Calculated properties

Task: estimate the GAM result for CoPd3 (space group R-3m).
Answer: magnetization M 0.75 μB/atom
Experiment gives CoPd3 (phase not stated) a saturation moment per atom of 0.84 μB.

Task: estimate the revPBE0 result for SnGe2SiSe8 (space group P2).
Answer: calculated electronic band gap 3.47 eV

Task: estimate the PET-MAD-S 1.6 (machine-learned potential) result for SrMg2Pt (space group Cmcm).
Answer: average volume per atom 25.0 Å³/atom

Q: What does r2SCAN meta-GGA give for a (110) slab of Co5Pt4 (space group I4/mmm) (11.1 Å thick)?
A: The E_vac − EF is 5.03 eV.

Q: What does vdW-DF-cx give for a neutral Ga-on-Te antisite in a sheet of Ga2TeSe (32-atom cell) (remark: doubtful)?
A: The total spin moment per cell is 0.500 Bohr magnetons and the largest local magnetic moment (spin contribution) is 0.127 Bohr magnetons.

Task: estimate the BEEF-vdW result for a (001) slab of LaRhIn2 (space group Cmcm) (15.8 Å thick).
Answer: near-Fermi-level density of states (DOS, window half-width ≈ 0.2 eV) 0.582 states/eV per atom

Q: What does HISS+SOC give for the (010) surface of Cs2TiF4Cl2 (space group C2/m) (3.4 Å film)?
A: The conduction band minimum below the vacuum level is 2.83 eV.

Q: What does HSE06 hybrid DFT give for TaCo3 (space group P63/mmc)?
A: The calculated electronic band gap is 0.00 eV.

Task: estimate the HSE06 hybrid DFT result for a (11-20) slab of LaTlSeTe (space group R3m) (6.7 Å thick).
Answer: surface energy γ 0.55 J/m²

Q: What does HISS give for BaCaSn2O6 (space group Pmn21)?
A: The calculated largest energy gap near the Fermi level is 4.414 eV and the calculated occupied-unoccupied gap is 4.414 eV.

Q: What does PET-MAD-S 1.6 (machine-learned potential) give for a Ca-for-Mg substitution (Ca_Mg) (13-fold site) in anticotunnite Mg2Si (1 out of 32)?
A: The substitutional energy is -1.10 eV.

Q: What does AM05 give for WIr2Co (space group Ama2)?
A: The near-Fermi-level density of states (DOS, window half-width ≈ 0.4 eV) is 0.713 states/eV per atom and the largest local magnetic moment (spin contribution) is 0.048 Bohr magnetons.